DFT results

r2SCAN+rVV10 predicts that hexagonal OsRb$_2$O$_3$ [#176] has an electron density of states mass of 39 m_e, an effective density of conduction states at 300 K of 6.2e+21 per cm³, a distance to the next conduction band of its spin of 0.00 eV, a hole density of states mass of 48 m_e, an effective density of valence states at 300 K of 8.4e+21 per cm³ and a distance to the next valence band of its spin of 0.00 eV.
r2SCAN meta-GGA predicts that tetragonal GaZr$_2$Sb$_3$ [#115] (remark: metallic, and in good metals electrons carry most of the heat) has an electronic thermal conductivity by Wiedemann Franz at 300 K of 23 W/(m K), a bulk over shear modulus of 1.45, a longitudinal sound speed of 4.97 km/s, a transverse sound speed of 2.98 km/s, a mean sound speed of 3.30 km/s, a Debye temperature of 348 K and a minimum lattice thermal conductivity of 0.76 W/(m K).
r2SCAN+rVV10 predicts that NbOBr2 [C2] has a hole density of states mass of 14 m_e, an effective density of valence states at 300 K of 1.4e+21 per cm³ and a distance to the next valence band of 1.16 eV.
r2SCAN meta-GGA gives tetragonal Pd$_9$NiTi$_2$ [#123] a magnetic moment of 0.00 μB/atom.
HSE06 hybrid DFT gives cubic LaBa$_2$SbO$_6$ [#201] a computed least direct gap of 5.81 eV, a computed band gap with spin-orbit coupling of 5.81 eV and a computed least direct gap with spin-orbit coupling of 5.81 eV.
r2SCAN meta-GGA predicts that orthorhombic Pt$_5$RhY$_2$ [#55] has a permittivity at 633 nm (ε1) of 8.5 and a permittivity at 633 nm (ε2) of 15.
r2SCAN+rVV10 predicts that triclinic C$_{18}$H$_{18}$N$_8$NiO$_2$ [#2] has a shear modulus of 6.3 GPa, a Young's modulus of 16.5 GPa, a Poisson ratio of 0.31, a density of 1.60 g/cm³, a hydrostatic bulk modulus of 11.2 GPa and a universal anisotropy index of 5.0.
r2SCAN+rVV10 predicts that rhombohedral Zn$_2$BiKCl$_8$ [#148] has an electron mass (in the ab plane) of 0.81 m_e and an electron mass (along c) of 3.7 m_e.
r2SCAN meta-GGA gives monoclinic Ga$_2$Pd$_8$Zr [#12] an interband ε2 (3 eV) of 15 and an interband ε2 (5 eV) of 7.2.
r2SCAN+rVV10 gives orthorhombic FeCu$_3$Tl$_2$Te$_4$ [#21] a sizes of spin moments (with spin-orbit coupling, Fe) of 3.33 μB.
r2SCAN+rVV10 gives orthorhombic Sn$_3$SbSe$_2$ [#62] a nearest neighbours (Sn–Se) of 2.73 Å and a nearest neighbours (Sn–Sb) of 2.96 Å.
r2SCAN+rVV10 predicts that monoclinic HgMgSe$_2$ [#8] has a field gradient Vzz (Mg) of 0.53 ×10²¹ V/m², a field gradient's asymmetry (Mg) of 0.61, a quadrupole coupling size (Mg) of 2.57 MHz and a highest NQR line (Mg) of 0.727 MHz.
r2SCAN+rVV10 gives monoclinic Tb$_2$PrK$_3$Te$_6$ [#12] an electron density of states mass of 1.3 m_e, an effective density of conduction states at 300 K of 3.8e+19 per cm³, a distance to the next conduction band of 0.23 eV, a hole mass of 0.53 m_e, a hole density of states mass of 0.99 m_e and an effective density of valence states at 300 K of 2.5e+19 per cm³.
HSE06 hybrid DFT gives monoclinic Ba$_2$Se$_3$ [#12] a computed least direct gap of 2.19 eV and a computed band gap with spin-orbit coupling of 2.05 eV.
r2SCAN meta-GGA predicts that monoclinic CaGeSiO$_5$ [#15] has a quadrupole coupling size (Ge) of 58.5 MHz, a highest NQR line (Ge) of 9.74 MHz, a field gradient Vzz (Si) of -0.97 ×10²¹ V/m² and a field gradient's asymmetry (Si) of 0.10.
r2SCAN meta-GGA predicts that orthorhombic Al$_7$Cu$_5$Sr [#44] has a colour CIELAB (L*) of 83, a colour CIELAB (a*) of 1, a colour CIELAB (b*) of -2 and a colour CIELAB (C*) of 2.
r2SCAN meta-GGA gives hexagonal ZnCuMg$_{14}$ [#187] a colour CIELAB (L*) of 96, a colour CIELAB (a*) of 0.00, a colour CIELAB (b*) of 0.00 and a colour CIELAB (C*) of 0.00.
r2SCAN meta-GGA gives V4CrFe [P4/mmm] a formation energy of -0.05 eV/atom.
r2SCAN meta-GGA gives trigonal Pa$_2$O$_2$Se [#164] a volume of 17.9 Å³/atom.
r2SCAN+U predicts that orthorhombic PtMgCuO$_4$ [#74] has a mean Bader charge (Cu) of 1.21 e, a mean Bader charge (Mg) of 1.75 e, a mean Bader charge (Pt) of 1.61 e and a mean Bader charge (O) of -1.14 e.
r2SCAN meta-GGA predicts that orthorhombic Pt$_3$IrV$_{12}$ [#47] has a resistivity times mean free path along worst axis of 17.3 ×10⁻¹⁶ Ω m².
r2SCAN+rVV10 gives monoclinic BiSrSb [#11] an absorption of a small sphere in water (400 to 700 nm) of 17 μm²/μm³ and an absorption of a small sphere in water (700 to 1350 nm) of 3.9 μm²/μm³.
r2SCAN meta-GGA gives trigonal Sn$_2$AlBa$_3$O$_9$ [#164] a magnetisation of 0.058 T and a spin polarisation at Fermi level of -94 %.
r2SCAN meta-GGA gives cubic ZnCuPdNi [#216] (remark: metallic, and in good metals electrons carry most of the heat) a bulk over shear modulus of 3.21, a longitudinal sound speed of 5.02 km/s, a transverse sound speed of 2.35 km/s, a mean sound speed of 2.65 km/s, a Debye temperature of 340 K and a minimum lattice thermal conductivity of 1.0 W/(m K).